Calculated properties

Within r2SCAN+rVV10, potassium iodide (100) (Fm3̄m) covered by Zr₂Se(110) (Pnnm) (remark: this method failed a lab check: work of separation) is found to have a work of separation of 0.52 J m⁻².

Within r2SCAN+rVV10, AlInP₂(112) (P4̄m2) [zincblende (110)] covered by magnesium germanium arsenide (110) (I4̄2d), lattice match 2 is found to have a work of separation of 1.70 J m⁻², a shortest interatomic distance across the interface of 2.37 angstrom and a potential energy step across the interfacial dipole layer of -0.22 eV.